| Compound | Space group | experiment | Method | Result |
|---|---|---|---|---|
| Mg2AlAsN4 | Pmn21 | - | r2SCAN | mass density 3.72 g cm⁻³; ΔE vs. competing phases 20 meV per atom; E_coh 4.51 eV atom⁻¹ |
| Mo3 N4 Zr1 | Pm-3m | - | r2SCAN | mass density 8.38 g cm⁻³; ΔE vs. competing phases 319 meV per atom; DOS(E_F) 0.49 per eV per atom |
| La1 Mg1 O6 Sb1 Sr1 | Pc | - | r2SCAN | mass density 6.14 g cm⁻³; ΔE vs. competing phases -41 meV per atom; E_coh 5.57 eV atom⁻¹ |
| Cu2 Rb1 S4 V1 | Ama2 | - | r2SCAN | mass density 3.54 g cm⁻³; ΔE vs. competing phases -19 meV per atom; E_coh 4.11 eV atom⁻¹ |
| ScHfSb | P4/nmm | - | r²SCAN+rVV10 | mass density 8.46 g cm⁻³; ΔE vs. competing phases 12 meV per atom; E_coh 5.34 eV atom⁻¹; DOS(E_F) 0.81 per eV per atom |
| Li1 Se5 Sn4 | C2/m | - | r²SCAN+rVV10 | mass density 5.81 g cm⁻³; ΔE vs. competing phases 39 meV per atom; E_coh 3.48 eV atom⁻¹; DOS(E_F) 0.31 per eV per atom |
| Cl2 S4 Sn5 | Pma2 | - | r²SCAN+rVV10 | mass density 4.15 g cm⁻³; ΔE vs. competing phases 82 meV per atom; E_coh 3.56 eV atom⁻¹ |
| Ca1 Cr1 F5 | C2/c | - | r²SCAN+U | mass density 3.14 g cm⁻³; ΔE vs. competing phases 7 meV per atom |
| Ca2ZnGa7 | C2 | - | r2SCAN | mass density 5.41 g cm⁻³; ΔE vs. competing phases -1 meV per atom; E_coh 2.98 eV atom⁻¹; DOS(E_F) 0.17 per eV per atom |
| MnP-type WP | Pnma | density = 12.3 g/cm³ (MnP-type) | PBEsol | mass density 12.50 g cm⁻³; ΔE vs. competing phases 27 meV per atom; DOS(E_F) 0.40 per eV per atom |
| ThGeO4 | I41/amd | density = 7.16 g/cm³ (zircon (β), X-ray density) | r2SCAN | mass density 7.09 g cm⁻³; ΔE vs. competing phases -9 meV per atom; E_coh 6.55 eV atom⁻¹ |
| O1 V8 | P4_2/mnm | - | r2SCAN | mass density 6.31 g cm⁻³; ΔE vs. competing phases -31 meV per atom; E_coh 5.01 eV atom⁻¹; DOS(E_F) 0.80 per eV per atom |
| Ca1 Ge1 Te2 | Pm | - | r²SCAN+rVV10 | mass density 5.01 g cm⁻³; ΔE vs. competing phases 47 meV per atom; E_coh 3.77 eV atom⁻¹ |
| Cu2 Mg1 S4 Si1 | I-42m | Cu2 Mg1 S4 Si1 (phase not stated): density = 3.392 g/cm³ (X-ray density, orthorhombic) | r2SCAN | mass density 3.44 g cm⁻³; ΔE vs. competing phases 3 meV per atom; E_coh 4.09 eV atom⁻¹ |
| O1 Y4 | C2/c | - | r2SCAN | mass density 4.24 g cm⁻³; ΔE vs. competing phases 84 meV per atom; E_coh 5.07 eV atom⁻¹; DOS(E_F) 0.84 per eV per atom |
| B2 Nb2 Ru1 | P4/mnc | - | r2SCAN | mass density 8.64 g cm⁻³; ΔE vs. competing phases 32 meV per atom; E_coh 6.98 eV atom⁻¹; DOS(E_F) 0.54 per eV per atom |
| BaSrZnWO6 | F-43m | - | r2SCAN | mass density 7.28 g cm⁻³; ΔE vs. competing phases 13 meV per atom; E_coh 5.71 eV atom⁻¹ |
| La1 Mg1 O6 Ru1 Sr1 | P2_1 | - | r2SCAN | mass density 6.07 g cm⁻³; ΔE vs. competing phases -26 meV per atom; E_coh 5.77 eV atom⁻¹ |
| Ag3 Hf1 | P4/nmm | - | r²SCAN+D4 | mass density 11.35 g cm⁻³; ΔE vs. competing phases 37 meV per atom; DOS(E_F) 0.39 per eV per atom |
| Tm4S3 | R-3m | - | r²SCAN+rVV10 | mass density 8.50 g cm⁻³; ΔE vs. competing phases 22 meV per atom; DOS(E_F) 0.35 per eV per atom |
| R-niobia | - | Nb2O5 (phase not stated): density = 4.47 g/cm³, cohesive energy = 6.85 eV per atom (atomization enthalpy at 298 K, from measured heats, thermochemical cycle) | r2SCAN | mass density 4.50 g cm⁻³; ΔE vs. competing phases 8 meV per atom; E_coh 6.75 eV atom⁻¹ |
| Ag1 Cd1 Ga1 Te3 | Cc | - | r²SCAN+rVV10 | mass density 5.89 g cm⁻³; ΔE vs. competing phases 15 meV per atom; E_coh 2.86 eV atom⁻¹ |
| Ca2ScNi7P3 | I-4m2 | - | r2SCAN | mass density 5.67 g cm⁻³; ΔE vs. competing phases 40 meV per atom; E_coh 4.65 eV atom⁻¹; DOS(E_F) 0.49 per eV per atom |
| Al2 Mn1 Si1 | P4_2/mnm | - | r2SCAN | mass density 3.76 g cm⁻³; ΔE vs. competing phases 86 meV per atom; E_coh 3.93 eV atom⁻¹ |
| HgZn2S3 | Fdd2 | - | r²SCAN+rVV10 | mass density 5.59 g cm⁻³; ΔE vs. competing phases 22 meV per atom; E_coh 2.93 eV atom⁻¹ |
| Zr2CS MAX phase | P63/mmc | density = 6.2 g/cm³ (theoretical density from lattice parameters) | r2SCAN | mass density 6.06 g cm⁻³; ΔE vs. competing phases -55 meV per atom; E_coh 7.03 eV atom⁻¹; DOS(E_F) 0.17 per eV per atom |
| Cu3 Ga1 Se4 Tl2 | C222 | - | r²SCAN+rVV10 | mass density 7.58 g cm⁻³; ΔE vs. competing phases 41 meV per atom; E_coh 3.47 eV atom⁻¹ |
| Co3 Mn2 Th1 | P6/mmm | - | OFR2 | mass density 10.08 g cm⁻³; DOS(E_F) 0.88 per eV per atom |
| LiLa(CN2)2 | P21/m | - | r2SCAN | mass density 3.67 g cm⁻³; ΔE vs. competing phases -4 meV per atom; E_coh 5.86 eV atom⁻¹ |
| C2 Te1 Tm2 | C2/c | - | r²SCAN+rVV10 | mass density 8.63 g cm⁻³; ΔE vs. competing phases -6 meV per atom; DOS(E_F) 0.20 per eV per atom |
| Ag2 Ba2 Hf1 Se5 | C2/m | - | r²SCAN+rVV10 | mass density 6.71 g cm⁻³; ΔE vs. competing phases 30 meV per atom; E_coh 4.56 eV atom⁻¹ |
| B4 Gd1 Ta1 | Pbam | - | r2SCAN | mass density 9.52 g cm⁻³; ΔE vs. competing phases 86 meV per atom; E_coh 6.76 eV atom⁻¹; DOS(E_F) 0.14 per eV per atom |